When a neutral Ni vacancy in MnFe5CoNi [Immm] (32-atom cell, from the pure elements) is calculated with optPBE-vdW (remark: doubtful: it includes the strain energy of another functional's geometry), the E$_{f}$ is 1.6 eV.

We ran r²SCAN on Pt incorporated on the Ag sublattice in AgP$_{3}$O$_{8}$ [C2/m] (1 of 4 replaced) (remark: doubtful: two programs disagree under PBEsol) and found that its maximum spin magnetic moment on a single atom is 0.622 Bohr magnetons.

We ran vdW-DF3-opt1 on Cs$_{2}$PdTeSe [Pmc2$_{1}$] and found that its E$_{f}$ is -0.9 eV per atom.

We ran r²SCAN on Hf incorporated on the Sc sublattice in MgScCrS$_{4}$ [Imma] (1 of 4 replaced) (remark: doubtful) and found that its substitutional energy is 1.1 eV.